## NbVF6 [Fm-3m]
r2SCAN+U shifted to the HSE06 gap results
refractive index at long wavelengths: 1.69
electronic permittivity: 2.85
refractive index at 589 nm: 1.90
onset of direct absorption at 1 per μm: 2.67 eV
computed onset above band gap: 0.63 eV
onset of direct absorption at 10 per μm: 2.71 eV

## triclinic Sr2CrN3 [P-1]
r2SCAN shifted to the HSE06 gap results
refractive index at long wavelengths: 2.50
electronic permittivity: 6.26
refractive index at 589 nm: 2.90
birefringence at long wavelengths: 0.427
birefringence at 589 nm: 0.778
onset of direct absorption at 1 per μm: 2.08 eV